According to r2SCAN+rVV10, the (130) surface of Sc6SiS4 (space group Cmcm) has a surface energy of 1.01 J/m².

At the HSE06 level, trigonal ordered Ge0.25Si0.75O2 (space group P3221) shows a computed band gap of 6.97 eV.

At the HSE06 level, monoclinic NbFeS3 (space group P21/m) shows a computed least direct gap of 0.49 eV.

According to r2SCAN+rVV10, stannite Cu2HgSnSe4 (space group I-42m) has a bulk modulus of 64 GPa.

At the HSE06 with spin-orbit coupling where it matters, over all directions level, orthorhombic GaNdBaO4 (space group P212121) (remark: without spin-orbit coupling) shows a mean electron mass of 0.54 electron masses.

According to r2SCAN+rVV10, inverse spinel SnZn2O4 (space group Imma) has a volume of 11.5 Å³ per atom.

At the r²SCAN level, tetragonal AuRh2Hf (space group P4/mmm) (remark: the magnetic order is undecided) shows a net moment of 0.10 μB per atom.

According to r²SCAN, orthorhombic Cr2MoC (041) (space group Cmcm) (nonmagnetic calculation) has a work function of 4.28 eV.